First-principles data

We ran GGA-PBEsol on Hf<sub>2</sub>Ti<sub>2</sub>Pd (I4/mmm, No. 139) (compare: mixture) and found that its PBEsol band gap is 0.00 eV. We ran r²SCAN+rVV10 on zirconium difluoride (P6<sub>3</sub>/mmc, No. 194) and found that its K<sub>0</sub> is 62 GPa. When Cs<sub>2</sub>Au<sub>2</sub>Sn(1 1 0) surface (I4<sub>1</sub>/amd, No. 141) is calculated with r²SCAN, the γ<sub>surf</sub> is 0.19 J m-2. When Cs<sub>8</sub>PtAu<sub>6</sub> (Fm-3m, No. 225) is calculated with r²SCAN, the E<sub>form</sub> is -0.26 eV per atom. We ran r²SCAN on Mo<sub>2</sub>PdCu (P2<sub>1</sub>, No. 4) (spin-unpolarized) and found that its calculated band gap is 0.00 eV. When VWCu<sub>2</sub> (P4/nmm, No. 129) is calculated with r²SCAN, the ρ<sub>calc</sub> is 11.50 g/cm3, the signed distance to the hull of all other phases (positive above) is 35 meV/atom and the atomisation energy per atom is 5.11 eV per atom. When MnOF (P-42<sub>1</sub>m, No. 113) is calculated with r²SCAN+U, the largest atomic magnetic moment is 3.52 μ_B, the magnetisation μ<sub>0M</sub> is 1.42 T and the ferromagnetic stabilization energy relative to the lowest competing magnetic order is 39.9 meV per magnetic atom. We ran r²SCAN+rVV10 on CoIr<sub>2</sub>S<sub>5</sub> (Pmn2<sub>1</sub>, No. 31) and found that its volume per atom is 16.7 A^3/atom. When Ti2O3 (Fddd) is calculated with r²SCAN+U, the ρ<sub>calc</sub> is 4.32 g/cm3 and the signed distance to the hull of all other phases (positive above) is 82 meV/atom. In experiments on Ti2O3 (corundum, R-3c), the density is 4.574 g/cm³ (298 K, X-ray diffraction). We ran r²SCAN+rVV10 on BaSr<sub>3</sub>Ag<sub>4</sub>Bi<sub>4</sub>(1 0 0) surface (C2/m, No. 12) and found that its work function is 1.56 eV. We ran r²SCAN on Mo<sub>4</sub>MnFe<sub>3</sub>Si<sub>4</sub> (Pm, No. 6) and found that its E<sub>form</sub> is -0.32 eV per atom. When Ba<sub>3</sub>HfO<sub>5</sub> (Amm2, No. 38) is calculated with r²SCAN, the magnetic moment is 0.00 μ_B/atom. When FeRh<sub>7</sub>Bi<sub>16</sub> (P1, No. 1) is calculated with r²SCAN+rVV10, the magnetic moment is 0.00 μ_B/atom. When Fe<sub>2</sub>PdAl<sub>3</sub> (Pmmm, No. 47) is calculated with r²SCAN, the E<sub>form</sub> is -0.42 eV per atom. We ran r²SCAN+U+rVV10 on FeNbO<sub>2</sub>F<sub>4</sub> (C2, No. 5) and found that its volume per atom is 13.2 A^3/atom. We ran HSE on CaBe(CO<sub>3</sub>)<sub>2</sub> (C222<sub>1</sub>, No. 20) and found that its calculated E<sub>g</sub> (direct) is 7.33 eV. When Co3B2 (Pnma) is calculated with r²SCAN, the ρ<sub>calc</sub> is 7.71 g/cm3, the signed distance to the hull of all other phases (positive above) is 141 meV/atom, the atomisation energy per atom is 5.40 eV per atom and the DOS at E<sub>F</sub> is 0.41 per eV per atom. We ran r²SCAN on manganese ditelluride(3 1 1) surface (Fd-3m, No. 227) and found that its γ<sub>surf</sub> is 0.38 J m-2. We ran r²SCAN on Hf5MnSn3 (P63/mcm) (remark: the magnetic order is undecided) and found that its largest atomic magnetic moment is 1.47 μ_B, its magnetisation μ<sub>0M</sub> is 0.00 T, its abs(P(E<sub>F</sub>)) is 0.00 % and its ferromagnetic stabilization energy relative to the lowest competing magnetic order is -3 meV per magnetic atom. We ran r²SCAN+rVV10 on CoZnPF (Pnma) (remark: the magnetic order is undecided) and found that its magnetic moment is 0.00 μ_B/atom. We ran r²SCAN on VMn<sub>4</sub>B<sub>3</sub>(1 0 3) surface (I4/mcm, No. 140) and found that its γ<sub>surf</sub> is 2.59 J m-2. When Sr<sub>2</sub>TiSiO<sub>6</sub> (Fm-3m, No. 225) is calculated with r²SCAN, the volume per atom is 10.8 A^3/atom. We ran r²SCAN+rVV10 on RuV<sub>2</sub>O<sub>7</sub> (Pnna, No. 52) and found that its largest atomic magnetic moment is 0.98 μ_B, its magnetisation μ<sub>0M</sub> is 0.00 T, its abs(P(E<sub>F</sub>)) is 0.00 % and its ferromagnetic stabilization energy relative to the lowest competing magnetic order is -46 meV per magnetic atom. We ran r²SCAN+U on TiVO<sub>4</sub> (Amm2, No. 38) and found that its ρ<sub>calc</sub> is 4.41 g/cm3 and its signed distance to the hull of all other phases (positive above) is 20 meV/atom. We ran r²SCAN+rVV10 on KYMo3O8 (R-3m) and found that its E<sub>form</sub> is -2.48 eV per atom. When RhTaMoO<sub>7</sub> (P2<sub>1</sub>/c, No. 14) is calculated with r²SCAN+rVV10, the E<sub>form</sub> is -2.12 eV per atom. When Sr<sub>3</sub>Lu<sub>2</sub>Fe<sub>2</sub>Nb<sub>2</sub>As<sub>2</sub>N<sub>6</sub>S (I4mm, No. 107) is calculated with r²SCAN, the ρ<sub>calc</sub> is 6.59 g/cm3, the signed distance to the hull of all other phases (positive above) is 104 meV/atom, the atomisation energy per atom is 5.38 eV per atom and the DOS at E<sub>F</sub> is 0.07 per eV per atom. When TaNb3V2Se16S2 (Pm) (double counting: fixed, bands: pbesol, kelvin: 400) is calculated with PBEsol+DMFT at 400 K with a fixed double counting, paramagnetic, the charge gap of the paramagnetic DMFT solution is 0.0 eV, the DFT+DMFT mass enhancement factor is 2.23, the DMFT-calculated electronic heat capacity coefficient per f.u. is 45.9 mJ/(mol K²), the largest PM-state long-lived site magnetic moment along one axis calculated with DMFT is 0.92 μ_B and the maximum root-mean-square z component of the instantaneous local moment in DMFT is 1.96 μ_B. We ran HSE on Cu2MgSnS4 (I-42m) and found that its calculated band gap is 1.51 eV. Experimentally, Cu2MgSnS4 (I-42m) has a band gap of 1.6 eV. When Nb<sub>10</sub>C<sub>7</sub> (C2/m, No. 12) is calculated with PBEsol+DMFT at 600 K with a fixed double counting, the minimum of the magnetic-ion character at the VBM and at the CBM (DMFT, 0 if gapless or if the gap is set by a wide band) is 0.00 %. When VMn<sub>2</sub> (P-3m1, No. 164) is calculated with r²SCAN, the modulus of rigidity (G) is 77 GPa and the tensile modulus is 181 GPa. We ran r²SCAN on Ti4B2N (R-3m) and found that its volume per atom is 11.6 A^3/atom.